m-hafnium(IV) oxide, Re_Hf, total magnetization (μB): 3 for q = 0, 2 for q = -1 by DFT-HSE06 => mass-weighted displacement ΔQ between charge states 0 and -1 1.54 amu^½ Å, max. atomic displacement, 0/-1 0.14 angstrom
α-quartz silicon(IV) oxide (space group P3_221, trigonal), As_Si, lowest-energy configuration for each charge state by DFT-HSE06 (remark: not checked against measurements) => transition level (-/+) above Ev 4.28 eV, pressure dependence of the (+1/-1) level above EV, d(ET − EV)/dP 98 meV/GPa, rate of change with pressure of EC − ET for the (+1/-1) level 7 meV/GPa
tetragonal (P4mm) PbZr0.5Ti0.5O3(001) sandwiched between short-circuited Al(001) electrodes, 17 cation planes thick, ending in (Zr,Ti)O2, ordered alloy, fcc Al strained to fit the film, abrupt single-domain model by PBEsol on r2SCAN+rVV10 geometries (remark: the same calculation in r2SCAN+rVV10 missed its lab check; carriers spilled into the film in r2SCAN+rVV10, so barriers and fields reflect a pinned band edge, not the interface; includes any change in the interface's bonding) => electron barrier change ΔΦn upon polarization switching (away from the electrode minus toward it) -0.68 eV
Zr-doped polar orthorhombic (Pca2_1) HfO2 with Zr on 50% of cation sites, the dopants filling adjacent cation planes normal to the polar phase's c axis in turn, Hf16Zr16O64 simulation cell under stress-free conditions, homogeneous 180° switching through the Pbcm structure with oxygen crossing the metal-atom planes by r2SCAN+rVV10 (remark: this method missed its lab check; real films switch at far lower fields) => forward intrinsic coercive field (maximum-slope estimate from the switching path) 15.6 MV/cm, ideal coercive field from the steepest point of the switching energy profile, backward 15.6 MV/cm
H/O/TiN(111) with a full O layer on the next-layer N sites and an H:O ratio of 1:3, H sitting on O, reaction SiMe2(NMe2)2 → SiC6H18N2(H)* (in which the surface's O-H bond parts, with what it took from the surface in brackets; SiMe2(NMe2)2 = bis(dimethylamino)dimethylsilane), slab cell with a surface area of 0.93 nm² by rev-vdW-DF2//r2SCAN+rVV10 (remark: not checked against measurements) => reaction energy from the separated reactants to the adsorbed products -1.16 eV
Si3Ge in the P-4m2 structure with 2.08% substitution of Ge by Al (2.5×10²⁰ cm⁻³), non-SOC calculation, ordered alloy host at its undoped r2SCAN lattice constants, periodic neutral impurity array by DFT-r2SCAN (remark: not checked against measurements) => free-hole density normalized to the dopant density (p/N_dop) 1
amorphous TiO2 with 4.1 OH/nm², reaction O-H* + MoO2Cl2 → O-MoO2Cl* + HCl at a full inhibitor layer of 3-hexyne (bound by hexyne + H* → C6H11*; 2.7 per nm²), less one molecule per cell,, slab cell with a surface area of 1.46 nm² by r2SCAN+rVV10 (remark: not checked against measurements; an unconfirmed saddle; one patch of a glass that a learned potential made) => TS energy relative to separated reactants -0.89 eV, surface reaction barrier starting from the adsorbed state 0.14 eV, transition-state destabilization by the inhibitor (positive if raised), inhibited minus uninhibited surface at their respective best sites -0.02 eV
one Pt atom on free-standing pristine monolayer h-BN, at the transition state for passing through by r2SCAN+rVV10 => sheet distortion energy (E_dist) 9.30 eV